DFT results

Crystal; Case; Method; Remark; Result
clean Co(0001); "surface Co atom (bonded to 9 Co, and to 2 C of the adsorbate; 0.1 Å above the adsorbate-free surface's top heavy atom; one of 3 alike) beside intact adsorbed thiophene, areal coverage of 1.19 per square nanometer"; r2SCAN on r2SCAN+rVV10 geometries; at best metastable, as a reacted form is lower; "ground-state q_Bader(Co) 0.09 e; final-state Bader charge of Co, including the core-hole charge -0.01 e; local spin magnetic moment on Co in the ground state 1.46 μ_B; on-site spin magnetic moment μs of Co (XPS final state, with core hole) 0.32 μ_B; full span of initial-state Co 2p3/2 XPS shifts within the set of like atoms (highest − lowest) 0.16 eV"
pristine CoSi2(111) terminated by a complete Si–Co–Si triple layer; "surface Co atom (bonded to H and 7 Si, and to C of the adsorbate; 0.4 Å below the adsorbate-free surface's top heavy atom) beside intact adsorbed NiCp2, areal coverage of 0.91 per square nanometer"; r2SCAN on r2SCAN+rVV10 geometries; partly dissociated, with a bond stretched by over 18%; "ground-state q_Bader(Co) -0.78 e; final-state Bader charge of Co, including the core-hole charge -0.54 e"